First-principles data

DFT-PBEsol gives a neutral ruthenium antisite on the cobalt site (RuCo) in CoRu3Y2 (space group R-3m) (24-site supercell) a mean outward shift of the defect site's first shell of neighbours of 0.043 Å and a largest shift of a host atom of 0.044 Å. DFT-r2SCAN predicts that a neutral Si vacancy (site 9 of 11) in Ge3Si11 (space group Cm) (56-atom cell) has a mean outward shift of the defect site's first shell of neighbours of -0.237 Å and a largest shift of a host atom of 0.325 Å. DFT-r2SCAN predicts that a neutral missing oxygen atom (VO) in scrutinyite-type stannic oxide (48-site supercell) has a mean outward shift of the defect site's first shell of neighbours of -0.067 Å and a largest shift of a host atom of 0.230 Å. DFT-PBEsol gives a neutral antimony antisite on the aluminum site (SbAl) (site 2 of 2) in ordered In0.25Al0.75Sb (space group Amm2) (32-site supercell) a mean outward shift of the defect site's first shell of neighbours of 0.255 Å and a largest shift of a host atom of 0.279 Å.